Formula; Space group; System; Functional; Energy of disordered spins above the order [meV per spin]; Share of their size that disordered spins keep [%]; Change of pressure as the spins disorder [GPa]
Cd3IrO6; Ia-3; transition: Néel; r2SCAN; 53; 103; 0.2
Co3Ge; Fm-3m; transition: Curie; r2SCAN; 161; 91; 2.7
L12 Fe3Pd; -; transition: Curie; r2SCAN; 202; 100; 1.0